{"formula": "MgPb2S2Se", "sg": "#139", "case": "at 8 GPa", "xc": "LDA", "calculated minimum vertical band gap [eV]": 0.796}
{"formula": "MgPb2S3", "sg": "P3m1", "xc": "HSE06", "calculated minimum vertical band gap [eV]": 1.999}
{"formula": "Pb5Ge2S5Se2", "sg": "R3m", "case": "on the lattice of Pb5Sn2S5Se2", "xc": "r2SCAN", "calculated minimum vertical band gap [eV]": 0.839}
{"formula": "Cd2HgS2Se", "sg": "P1", "xc": "PBEsol0", "calculated minimum vertical band gap [eV]": 2.124}
{"formula": "rocksalt BaO", "sg": "#225", "xc": "DD-r²SCANH", "calculated minimum vertical band gap [eV]": 4.181, "experimental value": "smallest direct gap 3.98 eV (NaCl type, single crystal, 2 K, direct gap at X point)"}
{"formula": "MoSeTe", "sg": "#160", "case": "+1.5% biaxial strain parallel to (0001)", "xc": "HSE06", "calculated minimum vertical band gap [eV]": 1.669}
{"formula": "LiSrSb", "sg": "#129", "xc": "HSE06", "calculated minimum vertical band gap [eV]": 1.271}
{"formula": "LaCuS2", "sg": "P3m1", "case": "at 3 GPa", "xc": "r²SCANh", "calculated minimum vertical band gap [eV]": 2.881}
{"formula": "Ge2S3Se", "sg": "#6", "xc": "HSE06", "calculated minimum vertical band gap [eV]": 1.020, "harmonic mean of the directional hole effective masses [m_e]": 0.472}
{"formula": "Ba3SiS4O", "sg": "#160", "case": "lattice fixed to that of Ba3GeS4O", "xc": "MN12-SX", "calculated minimum vertical band gap [eV]": 3.523}
{"formula": "ZrMo2Se8", "sg": "#164", "xc": "HSE06+D3(BJ)", "calculated minimum vertical band gap [eV]": 0.576}
{"formula": "PbSnTeSe", "sg": "#11", "case": "+3.6% [100]/[010] shear strain", "xc": "HSE06", "calculated minimum vertical band gap [eV]": 0.514}
{"formula": "TlInCd2F4Cl2", "sg": "#107", "xc": "evGW0@PBEsol", "calculated minimum vertical band gap [eV]": 4.497}
{"formula": "LiCdSeCl", "sg": "#160", "xc": "HSE06", "calculated minimum vertical band gap [eV]": 2.546}
{"formula": "MgSn2O3", "sg": "Pmm2", "xc": "HSE06", "calculated minimum vertical band gap [eV]": 1.318}
{"formula": "Rb2YbCl4", "sg": "I4/mmm", "xc": "rMS-RPBEl", "remark": "4f levels left out", "calculated minimum vertical band gap [eV]": 5.790}
{"formula": "MgLa2SiO6", "sg": "#87", "xc": "LAK", "calculated minimum vertical band gap [eV]": 4.363}
{"formula": "ZnAl2SnN4", "sg": "#82", "xc": "HSE06", "calculated minimum vertical band gap [eV]": 3.038}
{"formula": "Cu2CaGeTe4", "sg": "#121", "case": "-2.4% biaxial strain in (100), no Poisson relaxation", "xc": "HSE03", "calculated minimum vertical band gap [eV]": 1.602, "E_strain [meV per atom]": 9.968, "mean in-plane normal stress in the tension-positive convention [GPa]": -2.270}
{"formula": "Mg3Zn4O7", "sg": "#160", "xc": "HSE06", "calculated minimum vertical band gap [eV]": 2.993}
{"formula": "CsLaIn2I6", "sg": "#146", "case": "+1.6% biaxial strain in (0001), no Poisson relaxation", "xc": "HSE06", "calculated minimum vertical band gap [eV]": 3.289}
{"formula": "Zn2GeSeS3", "sg": "#8", "xc": "HSE06", "calculated minimum vertical band gap [eV]": 3.286}
{"formula": "TiSiC2", "sg": "R3m", "case": "+2% biaxial strain in the (0001) plane", "xc": "HISS", "calculated minimum vertical band gap [eV]": 2.290, "E_strain [meV per atom]": 12.71, "mean in-plane normal stress in the tension-positive convention [GPa]": 8.580}
{"formula": "Zn5STe4", "sg": "#44", "xc": "revPBE0", "calculated minimum vertical band gap [eV]": 2.652}
{"formula": "Hf2N2S", "sg": "#164", "case": "uniaxially strained by +2.25% along [0001], zero transverse strain", "xc": "PBE0", "calculated minimum vertical band gap [eV]": 3.785}
{"formula": "BNbO4", "sg": "#216", "xc": "evGW@r²SCAN", "calculated minimum vertical band gap [eV]": 7.495}
{"formula": "MgCdSTe", "sg": "#160", "xc": "evGW0@PBEsol", "calculated minimum vertical band gap [eV]": 1.753}
{"formula": "BaPbBO3Br", "sg": "P3", "case": "+2.4% biaxial strain in the (0001) plane, other dimensions held", "xc": "HSE06", "calculated minimum vertical band gap [eV]": 5.249}
{"formula": "ScCuSSe", "sg": "#156", "xc": "rSCAN", "calculated minimum vertical band gap [eV]": 1.458}
{"formula": "BaLuO6I", "sg": "#149", "case": "+2% biaxial strain parallel to (0001)", "xc": "HSE06", "calculated minimum vertical band gap [eV]": 4.104, "E_strain [meV per atom]": 9.088, "mean in-plane normal stress in the tension-positive convention [GPa]": 4.354}
{"formula": "ZrTeS4", "sg": "#10", "xc": "HSE06+D3(BJ)", "calculated minimum vertical band gap [eV]": 1.434, "harmonic mean of the directional hole effective masses [m_e]": 0.190}
{"formula": "AgCu2PS4", "sg": "#31", "xc": "GW (G0W0 from HSE06)", "calculated minimum vertical band gap [eV]": 2.554}